Sc2O2Te in I4/mmm
functional: LAK
calculated smallest direct gap: 2.058 eV

Mg2Cd2P2BrCl in C2, #5
functional: DFT-PBE
lattice constant a: 13.48 Å
lattice constant b: 6.306 Å
lattice constant c: 6.030 Å
density: 3.241 g/cm³
mean distance to the nearest neighbour: 2.480 Å
β of the conventional cell: 115.7 °

Fe3Ni3O8 in Imm2, -0.8% uniaxial strain along [001]
functional: DFT (LDA)
remark: doubtful
net magnetic moment: 0.43 μB per atom

Ge2As2Te5 in P-3m1, -1% biaxial strain in the (0001) plane
functional: rev-vdW-DF2
lattice constant a: 4.112 Å
lattice constant c: 16.84 Å
density: 6.285 g/cm³
mean distance to the nearest neighbour: 2.904 Å
shortest distance from As to its first shell of neighbours: 2.849 Å
longest distance from As to its first shell of neighbours: 3.023 Å
lab value: unstrained Ge2As2Te5 (trigonal, P-3m1): a = 4.084, c = 17.01 Å, density = 6.3 g/cm³ (X-ray density)

BaCo2AsPO8 in R3
functional: DFT-r2SCAN
remark: doubtful: the cell may not be fully relaxed
volume: 12.5 Å³ per atom

Hf4SnGeSi2O16 in P-4m2, #115, +0.75% biaxial strain parallel to (001)
functional: DFT-PBE
lattice constant a: 6.757 Å
lattice constant c: 6.267 Å
density: 7.066 g/cm³
mean distance to the nearest neighbour: 1.813 Å
shortest distance from Si to its first shell of neighbours: 1.651 Å
longest distance from Si to its first shell of neighbours: 1.659 Å

Ge7Si9 in Pm, #6, +2.4% biaxial strain parallel to (010)
functional: PBE0@PBE
calculated smallest direct gap: 1.546 eV

CoNi3B2 in Fmm2, #42, +0.75% biaxial strain parallel to (001)
functional: DFT-PBE
net magnetic moment: 0.15 μB per atom

Sn5SeTe4 in I4/mmm
functional: DFT-PBE
lowest optical phonon at the zone centre (negative if imaginary): -66.22 cm⁻¹

Hf2GeSiO8 in P-4m2, #115, at 1.5 gigapascals
functional: MACE-MPA-0 (machine-learned potential)
volume: 10.5 Å³ per atom

TiVO4 in Pmn21, #31, +1.5% biaxial strain parallel to (001)
functional: DFT-PBE
net magnetic moment: 0.17 μB per atom

HfWO5 in I4mm, #107, constrained to the TiWO5 lattice
functional: DFT-PBE
mean electron effective mass: 0.44 electron masses